Simulation summary

trigonal magnesium cadmium zinc oxide (MgCdZn2O4) (P3m1, trigonal) was studied in PBE, where its effective mass of electrons equals 0.15 m0.